Calculated properties

PET-OMat-S (machine-learned potential) predicts that Ti$_2$Pd$_2$Cu$_2$InAl (P-4m2, #115) has a Hill shear modulus of 40.82 GPa, an E$_{Hill}$ of 111.1 GPa, a second-order elastic constant C$_{11}$ of 214.9 GPa, a second-order elastic constant C$_{12}$ of 59.83 GPa, a second-order elastic constant C$_{13}$ of 123.0 GPa and a second-order elastic constant C$_{33}$ of 153.6 GPa. GGA-PBEsol gives Bi2InTe3SeCl (Cm) a θ$_D$^el of 137.8 K. GFN1-xTB (tight binding) gives InGaAl4P2As4 (Cm, No. 8) (+3% biaxial strain in the (100) plane, other dimensions held) a strain energy of 16.78 meV/atom and a mean in-plane normal stress in the tension-positive convention of 3.840 GPa. r2SCAN meta-GGA predicts that Fe$_3$PbGe$_2$ (P-6m2, #187) (on the lattice of Fe3Sn2Pb) has an average DOS within approximately ±0.2 eV of the Fermi level of 0.609 states/eV per atom, a spin polarisation of the electronic states near the Fermi level of -22.43 % and a maximum atom-resolved spin moment of 2.912 μB. HSE06 hybrid DFT predicts that WNi4 (I4/m) (+2.4% uniaxial strain along [110], other dimensions held) has a calculated E$_{gap}$ of 0.0 eV. PET-MAD-S 1.6+D3(BJ) (machine-learned potential) gives HfTi3Ge2C6 (P3m1) a bulk modulus K of 156 GPa. BEEF-vdW predicts that CdNbNi$_2$ (P4/mmm, #123) has a lowest zone-center optical phonon frequency (negative if imaginary) of 102.4 1/cm. RPA@r2SCAN gives LiVO$_3$ (Cm, #8) a formation energy per atom of -2.3 eV atom⁻¹. r2SCAN meta-GGA gives Nb$_4$CuIn (I422, #97) (remark: without LO-TO splitting) an ω$_{max}$(Γ) of 279 1/cm. vdW-DF-cx predicts that Na$_3$AgO$_2$ (Ibam, #72) has a formation energy per atom of -1.2 eV atom⁻¹. GGA-PBEsol predicts that YCuAu2 (P4/mmm) has an average DOS within approximately ±0.2 eV of the Fermi level of 0.581 states/eV per atom, a mean Fermi speed of 5.891 10⁵ m/s, a Hill shear modulus of 21.67 GPa, an E$_{Hill}$ of 61.03 GPa, a second-order elastic constant C$_{11}$ of 139.7 GPa and a second-order elastic constant C$_{12}$ of 88.42 GPa. MACE-MPA-0 (machine-learned potential) predicts that TiVW (P4/nmm, #129) (remark: without LO-TO splitting) has an ω$_{max}$(Γ) of 262 1/cm. GGA-PBEsol predicts that Sc$_3$Se$_2$SF$_3$ (R32, #155) (remark: doubtful) has a static dielectric constant of 31. OFR2 gives 4H-SiC (P6$_3$mc, #186) (-1.5% biaxial strain in the (10-10) plane) a strain energy of 8.658 meV/atom and a mean in-plane normal stress in the tension-positive convention of -8.593 GPa. MACE-MPA-0 (machine-learned potential) gives MgHf$_2$C (P6$_3$/mmc, #194) a Hill shear modulus of 36.66 GPa, an E$_{Hill}$ of 95.82 GPa, a second-order elastic constant C$_{11}$ of 169.3 GPa, a second-order elastic constant C$_{12}$ of 94.70 GPa, a second-order elastic constant C$_{13}$ of 34.16 GPa and a second-order elastic constant C$_{33}$ of 115.9 GPa. DFT-LDA predicts that NbV$_2$C$_2$ (R-3m, #166) has a volume per atom of 11 Å³ per atom.